DFT results

Task: estimate the PBEsol at r2SCAN's lattice result for a pair made of a C dopant on a Si site and an As dopant on a Si site in quartz (SiO2) (P3221) (charge +1, C1 symmetry, local vibrational mode: the highest of 2) (remark: its lab check passed, but had no case like this).
Answer: ν_harm 1492 cm⁻¹

Q: What does PBEsol at r2SCAN's lattice give for a pair made of H at an interstitial site and C on a lattice site in c-Si (charge +1, C3v symmetry, local vibrational mode: the highest of 4, mainly a stretch of C-H)?
A: The harmonic wavenumber for a supercell of 64 lattice sites is 2654 cm⁻¹.